Computed values

## amorphous SiO2 with 4.1 × 10¹⁴ F atoms/cm², etch step (*O)SiF3 + COF2(g) → *OCOF + SiF4(g) (COF2 breaking the last Si-O back bond; once the site has reacted with 2 HF), Si site, reactant r(Si-F) = 1.56, 1.57, 1.57 Å and r(Si-O) = 1.60 Å, rupture of the 1.60 Å bond, A_cell = 1.45 nm²
r2SCAN+rVV10 results
remark: not checked against measurements; a better way to the gas may need less; one patch of a glass that a learned potential made; one site of one small amorphous model; the surface is metastable, as it has a lower form
desorption energy E_des of the volatile product: 0.43 eV